Calculated properties

Crystal & Space group & Functional & Computed band gap [eV] \\
\hline
NaAl2GeAs & No. 156 & HSE & 0.79 \\
Ba2La2TiNb2O12 & R-3 & r²SCAN & 3.52 \\
NaMo3Tc3Te3Se5 & No. 146 & HSE & 1.25 \\
In2SeS & Cc & DD-RSH-CAM with spin-orbit coupling & 2.15 \\
Pb3WO6 & No. 146 & HSE & 3.35 \\
Au3Sn2Si3P6 & No. 217 & HSE & 0.33 \\
MgAl2Se4 & No. 166 & HSEsol & 2.05 \\
HgGeF6 & No. 148 & DD-r2SCANH with spin-orbit coupling & 7.68 \\